Q: What does Boltzmann equation in the hybrid HSE06 give for BaFeTeO6 [C2] (temperature: 300)?
A: The mean width of the phonons, as a share of their frequency, at 300 K by the Boltzmann equation in HSE06 is 1.60 % and the share of the lattice thermal conductivity that is tunnelling between modes at 300 K by the Boltzmann equation in HSE06 is 3.55 %.

Task: estimate the Boltzmann equation in the hybrid HSE06 result for pyrochlore Sm2Ti2O7.
Answer: mean width of the phonons, as a share of their frequency, at 300 K by the Boltzmann equation in HSE06 30.73 %

Q: What does Boltzmann equation in the hybrid HSE06 give for Mg3FeO4 [C2/m] (temperature: 300)?
A: The mean width of the phonons, as a share of their frequency, at 300 K by the Boltzmann equation in HSE06 is 1.40 % and the share of the lattice thermal conductivity that is tunnelling between modes at 300 K by the Boltzmann equation in HSE06 is 3.51 %.

Task: estimate the Boltzmann equation in the hybrid HSE06 result for Gd2ZrO5 [Pnma] (temperature: 300).
Answer: mean width of the phonons, as a share of their frequency, at 300 K by the Boltzmann equation in HSE06 2.79 % and share of the lattice thermal conductivity that is tunnelling between modes at 300 K by the Boltzmann equation in HSE06 10.22 %

Q: What does Boltzmann equation in the hybrid HSE06 give for SrAg2MnV2O8 [C2/c] (temperature: 300)?
A: The mean width of the phonons, as a share of their frequency, at 300 K by the Boltzmann equation in HSE06 is 12.05 %.

Q: What does Boltzmann equation in the hybrid HSE06 give for Ra5Nb4O15 [P-3m1] (temperature: 300)?
A: The mean width of the phonons, as a share of their frequency, at 300 K by the Boltzmann equation in HSE06 is 17.04 %.

Q: What does Boltzmann equation in the hybrid HSE06 give for AgHg2InTe4 [I-42m] (temperature: 300)?
A: The mean width of the phonons, as a share of their frequency, at 300 K by the Boltzmann equation in HSE06 is 5.97 % and the share of the lattice thermal conductivity that is tunnelling between modes at 300 K by the Boltzmann equation in HSE06 is 5.74 %.

Task: estimate the Boltzmann equation in the hybrid HSE06 result for Mg2GaCr3S8 [R-3m] (temperature: 300).
Answer: mean width of the phonons, as a share of their frequency, at 300 K by the Boltzmann equation in HSE06 0.87 % and share of the lattice thermal conductivity that is tunnelling between modes at 300 K by the Boltzmann equation in HSE06 2.65 %

Task: estimate the Boltzmann equation in the hybrid HSE06 result for Na4Cu3FeO8 [R-3m].
Answer: mean width of the phonons, as a share of their frequency, at 300 K by the Boltzmann equation in HSE06 1.30 %

Task: estimate the Boltzmann equation in the hybrid HSE06 result for SrCu2O3 [Cmmm] (temperature: 300).
Answer: mean width of the phonons, as a share of their frequency, at 300 K by the Boltzmann equation in HSE06 2.50 % and share of the lattice thermal conductivity that is tunnelling between modes at 300 K by the Boltzmann equation in HSE06 4.55 %

Q: What does Boltzmann equation in the hybrid HSE06 give for Ca4Al6O12Te [I-43m]?
A: The mean width of the phonons, as a share of their frequency, at 300 K by the Boltzmann equation in HSE06 is 2.44 %.

Q: What does Boltzmann equation in the hybrid HSE06 give for Li3NiFe4O8 [P-4m2] (temperature: 300)?
A: The mean width of the phonons, as a share of their frequency, at 300 K by the Boltzmann equation in HSE06 is 3.53 %.